{"compound": "SrPbZrTiO6", "space_group": "F-43m", "system": "+3.6% biaxial strain in the (001) plane", "method": "DFT (PBE)", "mass per unit volume [g/cc]": 6.238, "average nearest-neighbor distance ⟨d_NN⟩ [Å]": 2.183, "smallest first-neighbour distance of zirconium [Å]": 2.062, "first-shell Zr bond distance (max.) [Å]": 2.154, "relative change in the (001) interplanar spacing [%]": -2.032}
{"compound": "Cd2SeTe", "space_group": "R-3m", "method": "DFT (PBEsol)", "mass per unit volume [g/cc]": 7.255, "average nearest-neighbor distance ⟨d_NN⟩ [Å]": 2.878, "length of lattice vector a [Å]": 4.090, "c [Å]": 20.45, "mean distance d_avg of the 6 nearest atoms from the Cd site [Å]": 2.914}
{"compound": "β-pyrochlore CsOs2O6", "system": "+1.5% biaxial strain parallel to (001)", "method": "DFT (r2SCAN)", "mass per unit volume [g/cc]": 7.511, "average nearest-neighbor distance ⟨d_NN⟩ [Å]": 2.059, "smallest first-neighbour distance of osmium [Å]": 1.919, "first-shell Os bond distance (max.) [Å]": 1.936, "relative change in the (001) interplanar spacing [%]": -1.152}
{"compound": "2H-AgInO2", "space_group": "P63/mmc", "method": "DFT (PBEsol)", "mass per unit volume [g/cc]": 7.213, "average nearest-neighbor distance ⟨d_NN⟩ [Å]": 2.090, "length of lattice vector a [Å]": 3.286, "c [Å]": 12.54, "mean distance d_avg of the 2 nearest atoms from the Ag site [Å]": 2.059}